Calculated properties

With HSE06, we obtain for zirconium substituting for tungsten (next to 9 Al and 3 Cu) in W2AgCuAl8 [P312] (substitution level 1/6) a density of states within about 0.4 eV of the Fermi level of 0.364 states/eV per atom.
Calculations on Pt3Ag2 [I4/mmm] with MACE-MPA-0 (machine-learned potential) yield a lowest optical phonon at the zone centre (negative if imaginary) of 55.35 cm⁻¹.